Calculated properties

Compound  Symmetry  Method  Result
Ni1 Te2 V1  Pmna, no. 53  r2SCAN+rVV10  first-neighbor distance r(Ni–Te) 2.49 Å; first-neighbor distance r(Ni–V) 2.59 Å
Ce1 Na3 Rh2 S6  C2/m, no. 12  r2SCAN  first-neighbor distance r(Rh–S) 2.44 Å; first-neighbor distance r(Na–S) 2.70 Å; first-neighbor distance r(Ce–S) 2.77 Å
Pt2 Sb1 Te3  P-3m1, no. 164  r2SCAN+rVV10  first-neighbor distance r(Pt–Te) 2.67 Å; first-neighbor distance r(Pt–Sb) 2.73 Å
Al1 Cd1 Ga1 S4  I-4, no. 82  r2SCAN  first-neighbor distance r(Al–S) 2.26 Å; first-neighbor distance r(Ga–S) 2.29 Å; first-neighbor distance r(Cd–S) 2.55 Å
Cd1 Cs1 Np1 S3  Cmcm, no. 63  r2SCAN+rVV10  first-neighbor distance r(Cd–S) 2.48 Å; first-neighbor distance r(Np–S) 2.84 Å; first-neighbor distance r(Cs–S) 3.50 Å
Al2 Ga1 La1 Zn1  I-4m2, no. 119  r2SCAN  NN Al–Al separation 2.56 Å; first-neighbor distance r(Ga–Al) 2.59 Å; first-neighbor distance r(Zn–Al) 2.59 Å; first-neighbor distance r(La–Al) 3.36 Å
Bi2 Ca3 Pd1 Sn3  P-62m, no. 189  r2SCAN+rVV10  first-neighbor distance r(Pd–Sn) 2.85 Å; first-neighbor distance r(Ca–Pd) 3.10 Å; first-neighbor distance r(Sn–Bi) 3.21 Å
Br8 Ca3 Hg1  R-3m, no. 166  r2SCAN+rVV10  first-neighbor distance r(Hg–Br) 2.84 Å; first-neighbor distance r(Ca–Br) 2.87 Å
RbBr·H2O  Pmma  r2SCAN+rVV10  first-neighbor distance r(O–H) 0.98 Å; first-neighbor distance r(H–Br) 2.35 Å; first-neighbor distance r(Rb–O) 2.89 Å
B2 Br8 K1 Li1  R-3, no. 148  r2SCAN+rVV10  first-neighbor distance r(B–Br) 2.01 Å; first-neighbor distance r(Li–Br) 2.77 Å; first-neighbor distance r(K–Br) 3.60 Å
Ag1 Cs2 Sb1  Cmcm, no. 63  r2SCAN+rVV10  first-neighbor distance r(Ag–Sb) 2.69 Å; first-neighbor distance r(Cs–Ag) 3.88 Å
La2 Mg1 P3 Pd4  P-4m2, no. 115  r2SCAN  first-neighbor distance r(Pd–P) 2.39 Å; first-neighbor distance r(Mg–Pd) 2.57 Å; first-neighbor distance r(La–P) 3.13 Å
Ca1 Pd6 Ti1  P4/mmm, no. 123  r2SCAN  NN Pd–Pd separation 2.71 Å; first-neighbor distance r(Ti–Pd) 2.71 Å; first-neighbor distance r(Ca–Pd) 2.83 Å
Br6 Cr1 In1 Rb2  Fm-3m, no. 225  r2SCAN+U+rVV10  first-neighbor distance r(Cr–Br) 2.56 Å; first-neighbor distance r(In–Br) 2.90 Å; first-neighbor distance r(Rb–Br) 3.86 Å
Na1 O6 Sb1 W1  Imma, no. 74  r2SCAN  first-neighbor distance r(W–O) 1.90 Å; first-neighbor distance r(Sb–O) 1.97 Å; first-neighbor distance r(Na–O) 2.53 Å
Al3 Pt4 Zn1  I4/mmm, no. 139  r2SCAN  first-neighbor distance r(Pt–Al) 2.64 Å; first-neighbor distance r(Pt–Zn) 2.71 Å